Calculated properties

According to r2SCAN+rVV10, CoSi$_2$(111) with Si–Co–Si trilayer termination and 16.4 Cl atoms nm⁻² adsorbed on the initially clean surface (in-plane supercell area: 1.10 nm2) (remark: a rebuilt layer, which a real surface needn't reach; r2SCAN+rVV10's magnetism here may be an artefact) has a mean QTAIM (Bader) atomic charge in the starting surface, surface Co subsequently bonded to 1 added Cl of -1.02 e, a q_Co from Bader analysis, averaged over surface Co with 1 bonded added Cl, after modification of -0.54 e, an average initial length of the Co–Si back bonds left unbroken by the modification, for surface Co atoms that bond to 1 added Cl of 2.291 Å and an avg. Co-Si back bond length, modified surface, intact bonds, surface Co with 1 added Cl of 2.329 Å. According to HISS, an O vacancy in the interfacial region between Al$_2$O$_3$ and the In-terminated InAs(001) substrate (4.5 Å into the amorphous Al2O3 from interface 2, the lower cation-terminated (001) face of InAs against Al2O3, at a site bonded to 3 Al) (remark: one site in one model; includes a wider rearrangement of the stack; a nearby site is lower; a lower state of another sort isn't counted; a lower structure may be missing; the same calculation in HSE06 missed its lab check) has an effective correlation energy U for defect charge q = +1 of -2.59 eV. According to r2SCAN+rVV10, Si• with Ge, O and Si back bonds near the interface of HfO$_2$/SiO$_2$ on Si$_{0.5}$Ge$_{0.5}$(001) coherently strained to Si (0.4 Å into the Si0.5Ge0.5 from interface 4, the lower (001) face of Si0.5Ge0.5 against SiO2, total charge 0, reaction: Si-H + HF → Si-F + H2) (remark: one path at one site in one model; not checked against measurements) has an E$_{IS}$ − [E(neutral passivated site) + E(HF, gas)] of -0.73 eV, an E(TS) w.r.t. isolated passivated site (q = 0) + gas-phase HF of 0.88 eV, an E$_{final}$ − [E(isolated neutral passivated site) + E(HF, gas)] of -1.71 eV and a ΔE$_{rxn}$ (separated reactants → separated products) of -1.41 eV. According to HISS, interstitial O near the interface of monoclinic ZrO2(001) on amorphous SiO2 (4.1 Å into the amorphous SiO2 from interface 1, bonded to 2 Si at charge 0, bonded to 2 Si at charge -2) (remark: one site in one model; a metastable level in HSE06; the defect moves or rebonds away from this site; the same calculation in HSE06 missed its lab check) has a Fermi level above the monoclinic ZrO$_2$ VBM at which charge states 0 and -1 have equal formation energy of 4.10 eV. According to BEEF-vdW on rev-vdW-DF2 geometries, an ordered monolayer of the aminosilane C8H21NSi (O-H* + R-SiMe2(NMe2) → O-SiMe2R* + HNMe2, R = butyl) on α-quartz SiO2(10-10) with 7.6 vicinal silanols per nm² (2.55 molecules per nm², 2 per cell) (remark: not checked against measurements) has a per-molecule reaction energy ΔE$_r$ (from the uncoated surface and gaseous reactant, ΔE$_r$ < 0 favorable) of -0.89 eV. According to ωB97M-V//ωB97X-D3(BJ), the gas-phase dissociation VCl3(OSiMe3) → VCl2(OSiMe3) + Cl (remark: not checked against measurements) has a BDE at 0 K of 3.00 eV. According to binary-encounter-Bethe (BEB) theory on G0W0 levels//ωB97X-D3(BJ), gaseous Ru(allyl)Br(CO)2 (name: (allyl)bromodicarbonylruthenium) (remark: not checked against measurements) has an electron-impact total ionization cross section (TICS) at 10 eV of 0.583 Å², an electron-impact total ionization cross section (TICS) at 12 eV of 2.10 Å², an electron-impact total ionization cross section (TICS) at 15 eV of 4.79 Å², an electron-impact total ionization cross section (TICS) at 20 eV of 9.67 Å², an electron-impact total ionization cross section (TICS) at 30 eV of 17.0 Å² and an electron-impact total ionization cross section (TICS) at 50 eV of 22.9 Å². According to a mean-field microkinetic model on rev-vdW-DF2 (worse than guessing on published processes), thermal ALD of Ni on Ni(111) from Ni(Me-amd)2, then O2 (doses: 10 Pa for 2 s then 100 Pa for 10 s, with 5 s purges, Me-amd: N,N'-dimethylacetamidinate) (remark: this model missed its lab check; the growth of metal is probably false, as such processes give oxides; may miss an oxide, with no Hubbard U; the model has no sink for the precursor's carbon, so any that stays limits growth; saturation is unsure, as dense layers rebuild the surface; self-limited growth) has a net Ni deposition per ALD cycle at 200 °C of 2.2 atoms/nm², a net Ni deposition per ALD cycle at 300 °C of 2.4 atoms/nm² and a net Ni deposition per ALD cycle at 400 °C of 4.2 atoms/nm². At the r²SCAN level, a Ga atom (bonded to 5 O; to 4 O without the defect; 3.37 Å from the defect) at interstitial H (charge -1; as a hydroxyl; nearest metals Ga at 2.5 Å, Ga at 2.5 Å, Ga at 2.5 Å, Zn at 2.6 Å and Ga at 3.2 Å) in amorphous Ga-Zn-O with Ga:Zn = 5:1 (remark: such values missed their lab check; a learned potential made the glass; metals trap two of the electrons) shows a ⁷¹Ga NMR quadrupolar coupling parameter C_Q of -21.0 MHz and a η (EFG) of 0.64. According to RPBE//rev-vdW-DF2, CH$_3$CH$_2$I* → CH$_2$CH$_2$I* + H* on acac-precovered Mo(110) (2.3 acac/nm²) (1.75 nm² cell, acac: acetylacetonate) (remark: the layer has a lower arrangement that the search missed; the path may rise further; only an estimate, as no saddle converged; a reactant or product has no intact minimum; further bonds break past the saddle; the reactant is unbound in this method, so this means little) has an activation energy from the adsorbed reactant of 0.67 eV. According to r2SCAN+rVV10//rev-vdW-DF2, Ir(hfac)(CO)$_2$* → Ir(hfac)(CO)* + CO* on Ir(111) + 15.5 Zn/nm² (1.61 nm² cell, hfac: hexafluoroacetylacetonate) (remark: the same calculation in rev-vdW-DF2 missed its lab check on clean surfaces' barriers) has an activation energy from the adsorbed reactant of 1.26 eV and an apparent activation barrier, referenced to the gas-phase reactant of -0.44 eV. According to r2SCAN on HSE06 geometries, substitutional iridium on the aluminum site (IrAl) in sapphire (Al$_2$O$_3$) (charge +2, spin 1, about C1 symmetry, nucleus: Al with 6 O at 1.79 to 2.12 Å, 2.89 Å from the atom with the most spin) has a ²⁷Al C$_Q$ of -3.88 MHz and an atomic spin population (Voronoi partitioning) of 0.004 electrons.